First-principles data

- Hf2Co3Ge, (10-10)-oriented film, around 9 Å in thickness, indices relative to the ordered structure's axes, outermost Co exchanged for Cu: DFT-PBEsol mean nearest-neighbor separation 2.479 Å, geometric thickness (center to center of the outermost atoms) 7.491 Å, d_NN between a substituted site and the rest of the film 2.505 Å
- Ca2MgCo2 in C2/m: PBEsol+DMFT largest long-lived d-shell local moment in the paramagnetic state 0.658 μ_B, largest instantaneous d-shell magnetic moment 1.420 μ_B, quasiparticle mass enhancement factor m*/m_b 2.163